Simulation summary

- Sc3Ru2Ga (P4/mmm, #123), -2% (001) biaxial strain: MACE-MPA-0 (machine-learned potential) strain energy per atom 9.906 meV atom⁻¹, avg. in-plane stress (+ = tension) -4.634 GPa
- Ni3Co3Ga2 (Pmmm, #47), +2.4% (001) biaxial strain: CHGNet 0.3.0 (machine-learned potential) V/N 12 Å³/atom